Calculated properties

amorphous GaZnO_x (Ga/Zn = 5/1), Ga atom (bonded to 4 O; 2.76 Å from the defect) at an O vacancy (charge +2; the missing O was bonded to 3 Ga; nearest metals Ga at 2.2 Å, Ga at 2.4 Å, Ga at 2.5 Å, Ga at 2.5 Å and Ga at 2.8 Å); DFT (r2SCAN) (remark: such values missed their lab check; a learned potential made the glass; includes a lasting rearrangement of the glass); quadrupole coupling C_Q of ⁷¹Ga 18.4 MHz; field-gradient asymmetry η 0.82
a-In–Ga–Zn–O with cation ratio In:Ga:Zn = 1:4:1, Ga atom (bonded to 5 O; 3.78 Å from the defect) at an O vacancy (charge +2; the missing O was bonded to 1 In, 1 Ga and 1 Zn; nearest metals Zn at 2.2 Å, In at 2.4 Å, Ga at 2.7 Å, Ga at 3.2 Å and Ga at 3.8 Å); DFT (r2SCAN) (remark: such values missed their lab check; a learned potential made the glass; the sign means little, as η is near 1); quadrupole coupling C_Q of ⁷¹Ga 10.9 MHz; field-gradient asymmetry η 0.94
amorphous GaZnO_x (Ga/Zn = 2/1), Ga atom (bonded to 4 O; 2.75 Å from the defect) at interstitial H (charge -1; as a hydroxyl; nearest metals Ga at 2.4 Å, Zn at 2.5 Å, Ga at 2.7 Å, Zn at 2.8 Å and Ga at 2.9 Å); LAK on r2SCAN geometries (remark: such values missed their lab check; a learned potential made the glass; metals trap two of the electrons; includes a lasting rearrangement of the glass); quadrupole coupling C_Q of ⁷¹Ga 17.2 MHz
amorphous In-Ga-Zn oxide (In:Ga:Zn = 3:2:1), Ga atom (bonded to 4 O; 3.76 Å from the defect) at an O vacancy holding one H (charge -1; as H on metal; the missing O was bonded to 2 In and 2 Ga; nearest metals Ga at 1.6 Å, In at 2.1 Å, Ga at 2.2 Å, In at 2.8 Å and Zn at 3.4 Å); DFT (r2SCAN) (remark: such values missed their lab check; a learned potential made the glass; it may ionize in a larger cell; metals trap two of the electrons, and in HSE06 such forms are almost never as stable as charge +1); quadrupole coupling C_Q of ⁷¹Ga 16.3 MHz; field-gradient asymmetry η 0.41